Computed values

formula & system & functional & remark & electric quadrupole interaction constant C_Q(⁶⁷Zn) [MHz] \\
\hline
amorphous phase of InGaZnO$_4$ (270 K/ps quench) & Zn atom (bonded to 4 O at 1.88 to 2.07 Å), melt-quench model no. 4, without defects & HSE06 on r2SCAN geometries & such values missed their lab check; a learned potential made the glass & -26.4 \\